First-principles data

crystal & symmetry & case & method & remark & result & lab value \\
\hline
Rb₆OBr₃ & R3̄c, No. 167 & - & r2SCAN+rVV10 & - & Bader partial charge averaged over Rb sites 0.76 e; Bader partial charge averaged over O sites -1.50 e; Bader partial charge averaged over Br sites -0.87 e & - \\
Bi₂MgSe₄ & R3̄m, No. 166 & holes & r2SCAN with spin–orbit coupling & The undoped crystal's own electrons and holes change the coefficient by 10 μV/K or more up to 10¹⁸ per cm³ at 600 K and up to 10¹⁹ at 900 K, and the second set's often at heavier doping and lower temperature too. Those values, of which some even have their sign reversed, hang on the gap, and on giving electrons and holes the same relaxation time. r2SCAN usually makes a gap too narrow. HSE06 gives these bands a gap of 0.51 eV & S (900 K, doping 1e+21 cm⁻³) 137 μV/K & - \\
LaAuSb₂ & P4/nmm, No. 129 & - & revPBE & - & bulk modulus B0 62 GPa & - \\
MgCN₂ & I4̄2d, No. 122 & at 300 K & DFT (r2SCAN) & - & frequency at 90% cumulative lattice thermal conductivity 248 cm⁻¹ & - \\
Pd4PtAg5 & P-1 & - & DFT (r2SCAN) & - & EFG Vzz (Pt) -2.26 ×10²¹ V/m²; EFG asymmetry (Pt) 0.93 & - \\
SiC & P3m1, No. 156 & - & DFT (r2SCAN) & - & n (E ∥ c) 2.595 & SiC (6H, P63mc): refractive index 2.68 (at 620 nm, along c, 293 K) \\
theta-Al₂O₃ & - & oxygen divacancy (V_O–V_O) & hybrid DFT (HSE06) & v_O–v_O(+4) is lower with its parts further apart; v_O–v_O(+4) may not be converged & total spin moment for q = +4 0 μ_B & - \\
Sn₅GeSe₆ & C2/m, No. 12 & - & r2SCAN+rVV10 & - & EFG asymmetry (Ge) 0.18 & - \\
TaW & C2/m, No. 12 & - & DFT (r2SCAN) & - & spectral extent of optical hyperbolicity 0.00 eV & - \\
ZrCo4Si2 & P42/mnm & - & r2SCAN with spin–orbit coupling & - & magnetocrystalline anisotropy constant 1.07 MJ/m³; magnetic anisotropy ΔE 0.15 meV per magnetic atom; μ₀H_K 3.5 T; hardness parameter κ 1.50; upper limit of the energy product 118 kJ/m³ & - \\
LaCo₁₂B₆ & R3̄m, No. 166 & - & r2SCAN with spin–orbit coupling & - & magnetocrystalline anisotropy constant -0.057 MJ/m³; magnetic anisotropy ΔE -0.011 meV per magnetic atom & - \\
Mg₂VN₃ & Cmc2₁, No. 36 & Ni replacing Mg & r2SCAN with HSE06 band edges & further charges may be stable & double donor level (2+/+) above Ev 0.15 eV; acceptor level (0/-) below Ec 0.50 eV & - \\
ScMgIr₂ & P4/mmm, No. 123 & - & DFT (r2SCAN) & - & EFG Vzz (Ir) -10.8 ×10²¹ V/m²; EFG asymmetry (Ir) 0.43; Ir quadrupolar coupling constant CQ (absolute value) 214 MHz; Ir NQR frequency ν_NQR (highest line) 110 MHz & - \\
ordered Cs₁.₅Rb₀.₅AuSb & Pm, No. 6 & - & r2SCAN+rVV10 & - & Au quadrupolar coupling constant CQ (absolute value) 681 MHz; Au NQR frequency ν_NQR (highest line) 342 MHz & - \\
ThGa₂ & P6/mmm, No. 191 & electron transport & HSE06 with spin–orbit coupling & - & S (900 K, doping 1e+18 cm⁻³) -80 μV/K; S (900 K, doping 1e+19 cm⁻³) -80 μV/K; S (900 K, doping 1e+20 cm⁻³) -81 μV/K; S (900 K, doping 1e+21 cm⁻³) -74 μV/K & - \\
bcc Li & - & - & rVV10 & - & bulk modulus B0 14 GPa & bulk modulus 11.8 GPa (bcc) \\